Simulation summary

DFT-LDA predicts that WRu3O8 [Pmmm] (+1% biaxial strain in the (001) plane) has a computed energy band gap of 0.00 eV.